Computed values

* MnNb3S6 (P6_322), Cd_Mn center, substituted fraction x = 1/4: GGA-PBEsol DOS within ~0.4 eV of EF 0.356 states/eV per atom, spin polarisation of the electronic states near the Fermi level 39.84 %, net spin magnetization integrated over the cell 11.57 μB, maximum site-projected spin moment 3.594 μB